Calculated properties

We ran LAK on HfTaZr2Nb4W4 (#25) and found that its electronic density of states near the Fermi level (within about 0.4 eV) is 0.638 states/eV per atom.
When Re2S3Se (#6) is calculated with PBE+D3(BJ), the electronic density of states near the Fermi level (within about 0.4 eV) is 0.301 states/eV per atom.
When the neutral V_Ti defect (site 2 of 2) in titanium molybdenum nitride (Ti4MoN5) (#12) (30-atom cell) is calculated with r2SCAN+rVV10, the electronic density of states near the Fermi level (within about 0.4 eV) is 0.326 states/eV per atom.
When Pt3Pd3GeSi2 (#38) is calculated with DFT (PBE), the electronic density of states near the Fermi level (within about 0.4 eV) is 0.208 states/eV per atom.
When the neutral V_W defect in WGeSi (#12) (36-atom cell) is calculated with DFT (PBEsol), the electronic density of states near the Fermi level (within about 0.4 eV) is 0.185 states/eV per atom.
When the neutral V_N defect (site 3 of 3) in Zr6CN5 (#10) (24-atom cell) is calculated with DFT-LDA, the electronic density of states near the Fermi level (within about 0.4 eV) is 0.302 states/eV per atom.
When Cs3V2CrF12 (Amm2) is calculated with DFT-LDA, the electronic density of states near the Fermi level (within about 0.4 eV) is 0.358 states/eV per atom, the near-EF spin polarization is 99.94 % and the largest local spin magnetic moment μ_spin is 2.366 Bohr magnetons.
When lanthanum bismuth antimonide (La4BiSb) (#107) is calculated with PBE+D3(BJ), the electronic density of states near the Fermi level (within about 0.4 eV) is 1.105 states/eV per atom.
We ran r2SCAN meta-GGA on PdTeSe (#156) and found that its electronic density of states near the Fermi level (within about 0.4 eV) is 0.384 states/eV per atom.
When the S_N defect in molybdenum nitride (MoN) (#194) (1 in 16) is calculated with DFT (PBEsol), the electronic density of states near the Fermi level (within about 0.4 eV) is 0.438 states/eV per atom.
We ran r2SCAN+D3(BJ) on SnGeSe4 (P2/m) and found that its electronic density of states near the Fermi level (within about 0.4 eV) is 0.166 states/eV per atom.
We ran WC on a neutral W vacancy in W2B (I4/mcm) (under -2% of biaxial strain in the (001) plane, 24-atom cell) and found that its electronic density of states near the Fermi level (within about 0.4 eV) is 0.473 states/eV per atom.
We ran DFT (PBE) on the Ag_Pt defect (next to 4 Bi, 3 Lu and 1 Sc) in Lu-Sc-Pt-Bi compound LuScPt2Bi2 (#160) (1 in 8) (remark: doubtful) and found that its electronic density of states near the Fermi level (within about 0.4 eV) is 0.204 states/eV per atom.
When the neutral V_Si defect (site 1 of 3) in Ta2Si3C5 (#160) (40-atom cell) is calculated with DFT (PBEsol), the electronic density of states near the Fermi level (within about 0.4 eV) is 0.299 states/eV per atom.
We ran SCAN on Hf4Se3Te5 (#156) and found that its electronic density of states near the Fermi level (within about 0.4 eV) is 0.199 states/eV per atom.
We ran DFT (PBE) on the Al_Mg defect in magnesium nickel arsenide (Mg3Ni3As4) (#160) (1 in 9) and found that its electronic density of states near the Fermi level (within about 0.4 eV) is 0.442 states/eV per atom.
We ran DFT (PBE) on Bi substituting for Ge in PtGe2 (Pnnm) (1 in 16) and found that its electronic density of states near the Fermi level (within about 0.4 eV) is 0.342 states/eV per atom.
When the neutral Se_S defect (next to 3 Ta) in TaMoS2Se2 (#156) (24-atom cell) is calculated with optB88-vdW (remark: doubtful), the electronic density of states near the Fermi level (within about 0.4 eV) is 0.353 states/eV per atom.
We ran revTPSS on Sc substituting for Zr in C15 ZrMo2 (Fd-3m) (1 in 8) and found that its electronic density of states near the Fermi level (within about 0.4 eV) is 0.670 states/eV per atom.
We ran DFT (PBE) on O substituting for N in TaNbCN (P3m1) (under -0.5% of biaxial strain in the (0001) plane, 25% O) and found that its electronic density of states near the Fermi level (within about 0.4 eV) is 0.367 states/eV per atom.
When the neutral v_O defect (next to 2 Ti and 1 V) in titanium vanadium oxide (TiVO4) (#113) (24-atom cell) is calculated with r2SCAN meta-GGA, the electronic density of states near the Fermi level (within about 0.4 eV) is 0.280 states/eV per atom, the near-EF spin polarization is 98.71 %, the net magnetic moment of the simulation cell (spin only) is 6 Bohr magnetons and the largest local spin magnetic moment μ_spin is 1.457 Bohr magnetons.
When a neutral Sb vacancy (next to 3 B and 1 Ga) in GaBSb2 (R3m) (28-atom cell) is calculated with revPBE, the electronic density of states near the Fermi level (within about 0.4 eV) is 0.170 states/eV per atom.
When the neutral V_Nb defect (site 1 of 2) in tantalum niobium nitride (TaNb3N4) (#44) (32-atom cell) is calculated with DFT (PBEsol), the electronic density of states near the Fermi level (within about 0.4 eV) is 0.278 states/eV per atom.
When the Pa-Pt compound PaPt3 (#194) is calculated with DFT (PBEsol), the electronic density of states near the Fermi level (within about 0.4 eV) is 0.564 states/eV per atom.
When Ga substituting for Al (11-fold site) in Sc3Ta3Al2N2 (Amm2) (1 in 6) is calculated with DFT (PBEsol), the electronic density of states near the Fermi level (within about 0.4 eV) is 0.539 states/eV per atom.
When the Au_Ga defect in strontium gallium aluminum silicide (SrGaAl2Si) (#164) (1 in 8) is calculated with DFT (PBEsol), the electronic density of states near the Fermi level (within about 0.4 eV) is 0.342 states/eV per atom.
We ran DFT (PBE) on the neutral V_Si defect (site 2 of 5) in TaSi5C6 (#156) (48-atom cell) and found that its electronic density of states near the Fermi level (within about 0.4 eV) is 0.206 states/eV per atom.
We ran DFT (PBEsol) on the Li-Co-Cu-In compound Li4CoCuIn2 (#160) and found that its electronic density of states near the Fermi level (within about 0.4 eV) is 0.535 states/eV per atom and its near-EF spin polarization is -12.99 %.
We ran PBE+D3(BJ) on the Sc_Mo defect in niobium tungsten molybdenum sulfide (NbWMo2S8) (#187) (1 in 8) (remark: doubtful) and found that its electronic density of states near the Fermi level (within about 0.4 eV) is 0.324 states/eV per atom.
When the neutral V_Hf defect (site 1 of 3) in hafnium tantalum niobium carbide (Hf2TaNbC4) (#12) (32-atom cell) is calculated with DFT (PBEsol), the electronic density of states near the Fermi level (within about 0.4 eV) is 0.238 states/eV per atom.
When Cl substituting for S in Zr2CS MAX phase (P63/mmc) (1 in 8) is calculated with DFT-LDA, the electronic density of states near the Fermi level (within about 0.4 eV) is 0.274 states/eV per atom.
When the neutral V_Sn defect (site 3 of 3) in copper tin oxide (CuSnO2) (#6) (24-atom cell) is calculated with DFT-LDA, the electronic density of states near the Fermi level (within about 0.4 eV) is 0.424 states/eV per atom.